At the r²SCAN level, Ta substituting for Si at the (113) twin boundary in C54 TiSi2 (most stable site, one solute atom per 0.72 nm², with a the shortest axis and c the longest) shows a d_min(Ta-Si) at the Ta solute of 2.65 Å, a d_min(Ta-Ti) at the Ta solute of 2.78 Å, a Bader charge of the Ta solute of 0.67 e and an atomic volume of the Ta solute (Voronoi) of 15.7 Å³.
At the HISS level, the C-vacancy pair (C_N–Vac_Al) in 2H-aluminium nitride (net spin moment: 0 μB for charge 0, 1 μB for charge -1, metastable defect configuration for charge -1) (remark: it has rearranged away from the named sites; one charge is never the lowest (negative U); the same atoms are lower as another defect; such barriers missed their lab check, and real ones can be far lower) shows a classical electron capture barrier at charge 0 from the configuration coordinate diagram of 0.36 eV and a Marcus barrier height for electron trapping at the defect with charge 0 of 0.27 eV.
According to DD-PBE0 on HSE06 geometries, Ir on the Zn site (Ir_Zn) in wurtzite zinc(II) oxide (charge +2, spin 1/2, about Cs symmetry, nucleus: O with 1 Ir at 1.92 Å and 3 Zn at 2.03 to 2.11 Å, 1.92 Å from the atom with the most spin) (remark: sensitive to the k-mesh) has a ¹⁷O isotropic hyperfine coupling constant of -23.8 MHz, an axial component of the ¹⁷O hyperfine tensor, (A∥ − A_iso)/2 of -16.3 MHz, a ¹⁷O NQCC of 5.28 MHz and a N↑ − N↓ in the atom's Voronoi cell of 0.089 electrons.
At the r²SCAN level, an amorphous multicomponent oxide with In, Ga and Zn cations in a mole ratio of 2:1:3 (defects: none) (remark: such values missed their lab check; a learned potential made the glass) shows an average magnitude of the ¹⁷O quadrupole coupling constant C_Q (mean of 7 melt-quenched structures) of 3.11 MHz, a mean absolute ¹⁷O quadrupolar coupling constant C_Q (minimum of 7 quenched samples) of 2.90 MHz, a ¹⁷O NMR quadrupolar coupling C_Q (mean absolute value, maximum over 7 melt-quench models) of 3.20 MHz, a 1σ inter-sample scatter of the mean ¹⁷O NQCC magnitude, C_Q, over 7 quenched models of 0.11 MHz, a mean size of the quadrupole coupling C_Q of ⁶⁷Zn, mean over 7 quenched samples of 21.2 MHz and a lowest average absolute ⁶⁷Zn quadrupole coupling constant C_Q of 7 quenched models of 18.9 MHz.
At the r2SCAN+rVV10 level, the reaction HBr(g) → HBr(surface, split or whole) on initially bare tetragonal SrTiO3(001), TiO2-ended, after adsorbing 2.5 HBr per nm² (1.21 nm² cell) (remark: not checked against measurements; a rebuilt layer, which a real surface needn't reach) shows an average reaction energy from zero to this coverage of -1.91 eV and an average ΔE of reaction over the coverage range from 0.8 per nm² to the present coverage of -1.86 eV.
According to LAK on r2SCAN geometries, an O atom (bonded to 1 In, 2 Ga and 1 Zn; 3.61 Å from the defect) at an O vacancy (charge 0; the missing O was bonded to 2 Ga and 1 Zn; nearest metals Ga at 1.5 Å, Ga at 1.6 Å, Zn at 2.7 Å, Ga at 3.0 Å and Ga at 3.5 Å) in amorphous multicomponent oxide with In, Ga and Zn cations in a mole ratio of 1:4:1 (remark: such values missed their lab check; a learned potential made the glass) has a ¹⁷O C_Q of 4.50 MHz.
According to r2SCAN on r2SCAN+rVV10 geometries, the reaction Si-O + H2S → Si-SH + H-O of one molecule with one Si-O bond in SiO2 (amorphous, Si:OH = 6:1, model formula Si36O75H6) (for one 1.61 Å Si–O bond chosen for its low-energy transition state, attacked Si coordinated by 4 O, leaving O by 2 Si, Si–O–Si angle 140°) (remark: not checked against measurements; the glass is a bond-switching model) has a pre-reactive complex energy relative to the separated reactants (free molecule and empty glass) of -0.19 eV.
At the r2SCAN on HSE06 geometries level, Mg on Hf's site next to Ta on Hf's site in HfO2 (Pca21) (charge -2, spin 1/2, about C1 symmetry, nucleus: Mg with 6 O at 2.12 to 2.30 Å, part of the defect, 3.65 Å from the atom with the most spin) (remark: the electron may be partly the host's own) shows a ²⁵Mg quadrupolar coupling constant CQ of -5.34 MHz and a N↑ − N↓ in the atom's Voronoi cell of 0.000 electrons.
At the r2SCAN+rVV10//rev-vdW-DF2 level, the reaction Ni(dmap)2* → Ni(CH3N(CH3)CH2C(CH3)O)(dmap)* + H* on Al/Ni-terminated NiAl(110) precovered with 4.9 Al(CH3) per nm² (1.64 nm² cell, dmap: 1-dimethylamino-2-propoxide) (remark: the same calculation in rev-vdW-DF2 missed its lab check on clean surfaces' barriers; close to its periodic image, so may depend on the cell's size; the barrier may be too high, as the path starts above the reactants' lowest state) shows an ETS − E(separately adsorbed products) of 0.86 eV.
At the RPBE ΔSCF on r2SCAN+rVV10 geometries level, a C atom (in C2H5; bonded to 3 H and C) of reacted ZnEt2 (split into C2H5Zn (on Ru) and C2H5 (on Ru)) on Ru(0001) with a quarter monolayer of atomic oxygen adsorbed at hcp hollows in a (2×2) arrangement (adsorbed at an areal density of 0.57/nm²) (remark: not checked against measurements; other products may be lower) shows a ΔBE (C 1s, adsorbate-free surface WF added) vs. C bonded to 3 H and C in DEZn gas of -0.92 eV.
According to HSE06 ΔSCF on r2SCAN+rVV10 geometries, a Nb atom (in F3Nb; bonded to 3 F, and to 3 O of the surface) of the adsorbed product of the step O-H* + O-NbF4* → (O)2NbF3* + HF (earlier: NbF5 monomer binds at O-H and loses F as HF) on amorphous SiO2 with a surface OH density of 4.1 nm⁻² (adsorbed at an areal density of 0.69/nm²) (remark: its lab check passed, but had no case like this; one small patch, and a learned potential made the glass; the surface is metastable, as it has a lower form; its calibration, in a metal, may not carry over; the product may have lower forms; less sure, as electrons probably drifted into a level that the hole pulls down; less sure for a transition metal in a compound) has a binding energy Eb of the niobium 3d5/2 level with respect to the vacuum level of the surface without adsorbates (calibrated to one measured line) of 215.05 eV.
According to r2SCAN with HSE06 band edges, interstitial Ag in MgZnO2 (Pmc21) (an ordered alloy, with the pure elements as reservoirs) (remark: a lower state may be missing; not checked against measurements) has a formation energy ΔEf with the Fermi level at the center of the bandgap of 3.21 eV and a defect charge state q (EF at midgap) of 1 e.
According to r2SCAN ΔSCF on r2SCAN+rVV10 geometries, a surface Si atom (bonded to 3 Si, and to Sb of the adsorbate; level with the adsorbate-free surface's top heavy atom) beside the adsorbed product of the step Si-H* + SbCl3 → Si-SbCl2* + HCl on H-covered Si(100)-p(2×1) with all dimers doubly occupied (one H per dimer Si) (adsorbed at an areal density of 0.85/nm²) (remark: its lab check passed, but had no case like this; the product may have lower forms; less sure, as electrons probably drifted into a level that the hole pulls down) has a binding energy Eb of the silicon 2p3/2 level with respect to the vacuum level of the surface without adsorbates (calibrated to one measured line) of 104.09 eV, an EB(Si 2p3/2) − EB(substrate Si 2p3/2) of 0.24 eV and a final-state relaxation term in BE(Si 2p3/2) − BE(substrate Si 2p3/2) of 0.03 eV.
At the ωB97M-V//ωB97X-D3(BJ) level, the gas-phase dissociative electron attachment e⁻ + AsMe2(tBu) → AsMe(tBu) + CH3⁻ (remark: not checked against measurements) shows a minimum energy thermochemically required for the reaction at 0 K of 2.70 eV.
At the PBEsol ΔSCF on r2SCAN geometries level, Rh on the Ga site (Rh_Ga) in wurtzite gallium(III) nitride (charge +2, atom: Rh with 4 N at 1.92 to 1.95 Å, part of the defect) (remark: such values missed their lab check, which had only other elements; less sure, as charge may have moved towards the hole) shows a Rh 3d XPS chemical shift vs. interstitial Rh (q = -1) of 5.31 eV.
According to RPBE on rescaled r2SCAN geometries, He trapped at a vacancy of Al in OsAl (Pm-3m) (remark: not checked against measurements; the lone vacancy reconstructs, with one Os atom moved from its own site to a site of Al) has a log10 of the vacancy-to-host-atom ratio at which half of the helium is trapped at 100 °C of -43.2, a log10 of the vacancy-to-host-atom ratio at which half of the helium is trapped at 400 °C of -23.9 and a log10 of the vacancy-to-host-atom ratio at which half of the helium is trapped at 800 °C of -15.0.
According to harmonic transition-state theory on RPBE//rev-vdW-DF2, the surface reaction CHC(CF3)O(ads) + O(ads) → CC(CF3)O(ads) + OH(ads) on Rh(100) has a log10 of the forward reaction rate per site in s⁻¹ at unit coverages and 200 °C of 4.5, a log10 of the forward reaction rate per site in s⁻¹ at unit coverages and 300 °C of 5.9, a log10 of the forward reaction rate per site in s⁻¹ at unit coverages and 400 °C of 6.9 and a log10 of the reverse rate constant in s⁻¹ at 300 °C, per site at unit coverages of 5.3.
At the r2SCAN molecular dynamics level, the recoil ejection of AlF from the surface of initially bare Al(110), then modified (added F: 8.9 per nm²) (kick along the outward normal to the group AlF as a whole, which has 4 Al-F and 1 Al-Al bonds to the surface and whose Al lies 1.43 Å below the highest atom, 0.90 nm² cell at 0 K, one trajectory after a recoil of 11.63 eV) shows a magnetic moment summed over the atomic spheres of the AlF at 7.77 fs of 0.00 Bohr magnetons, a magnetic moment summed over the atomic spheres of the AlF at 15.92 fs of 0.00 Bohr magnetons, a magnetic moment summed over the atomic spheres of the AlF at 26.68 fs of 0.28 Bohr magnetons, a magnetic moment summed over the atomic spheres of the AlF at 37.68 fs of 0.35 Bohr magnetons, a magnetic moment summed over the atomic spheres of the AlF at 50.56 fs of 0.33 Bohr magnetons and a magnetic moment summed over the atomic spheres of the AlF at 65.28 fs of 0.31 Bohr magnetons.
At the r²SCAN level, polar orthorhombic (Pca21) HfO2 with Mg on 6.25% of the cation sites and Nb on 12.5% of the cation sites (stress-free, one quasi-random Hf26Nb4Mg2O64 cell, uniform polarization reversal through the tetragonal structure) (remark: not checked against measurements; the tetragonal structure is distorted) shows an energy barrier to polarisation reversal, ΔEb of 57.3 meV per formula unit, an energy of the switched state relative to the initial state, with the dopant sites unchanged of -8.8 meV per formula unit and a Psp (half the switching charge along c) of 50.6 μC cm⁻².
At the r²SCAN level, C on Ga's site with added H near the interface of Al2O3 on GaN(0001) (3.3 Å deep in GaN, interface 1, Ga-face (0001) GaN/Al2O3) (remark: one site in one model; shallow levels aren't counted; the passivant doesn't stay bonded at the defect; includes a wider rearrangement of the stack) shows a stable charge state at the VBM of GaN of 4 e and a q (EF at GaN CBM) of 0.00 e.
According to rev-vdW-DF2//r2SCAN+rVV10, S/TiN(100) with 5.6 S atoms nm⁻² adsorbed on the originally clean surface (cell area 0.71 nm²) (remark: a rebuilt layer, which a real surface needn't reach) has a work function Φ of 5.99 eV and a modification-induced work function change, ΔΦ of 2.81 eV.
According to DLPNO-CCSD(T)/CBS//B3LYP-D4 plus ωB97M-V/SMD solvation with no outer waters, the aqueous speciation reaction [Pt(OH)4(H2O)2] + CH3N5 = [Pt(CH3N5)(OH)4(H2O)] + H2O (ligand, in any protonation state: 5-aminotetrazolate) (remark: not checked against measurements, and ωB97M-V/SMD's mean absolute error on binding constants is 9.3 log units) has a log K value for the reaction at 25 °C of 8.6.
According to r2SCAN+rVV10, a 3-atom Au nanocluster on Mo(110) with O occupying threefold hollows in a (2×1) superstructure at 50% of a monolayer (most stable flat-lying geometry) has a shortest intracluster Au–Au distance of 2.75 Å, a shortest distance to a surface Mo atom of 2.73 Å, a Σq_Bader over the cluster atoms of -0.90 e, a sum of the Hirshfeld spin moments of the cluster atoms of 0.0 Bohr magnetons and a metal–support adhesion energy of the whole cluster, with the free cluster held in its adsorbed shape (positive if bound) of 7.06 eV.
According to HSE06 ΔSCF on HSE06+D3(BJ) geometries, an O atom (bonded to 4 Hf at 2.05 to 2.76 Å; 4.0 Å from the defect's centre; 3.9 Å into the amorphous HfO2 from the other interface) at interstitial H (charge -1; 6.6 Å into the amorphous HfO2 from the interface) in a stack of amorphous HfO2 on single-layer WSe2 (remark: atoms' shifts narrowly missed their lab check; one small model of the interface; includes a wider rearrangement of the stack) has a ΔBE(O 1s) vs. the interior mean of defect-free amorphous HfO2 of -0.57 eV.